DFT results

* diamond cubic Si (Fd-3m), Au on Si's site next to interstitial Si: HSE06 (remark: Au_Si–Si_i(0) has rearranged away from the named sites) metastable acceptor level (0/-) above E<sub>v</sub> 0.93 eV, metastable acceptor level (0/-) below E<sub>c</sub> 0.21 eV
* HgBeTe2 (I-42d), vanadium-for-mercury substitution: r²SCAN+rVV10 with HSE06 band edges (remark: further charges may be stable) donor level (+/0) above E<sub>v</sub> 0.56 eV, donor level (+/0) below E<sub>c</sub> 1.35 eV, acceptor level (0/-) above E<sub>v</sub> 1.78 eV, acceptor level (0/-) below E<sub>c</sub> 0.13 eV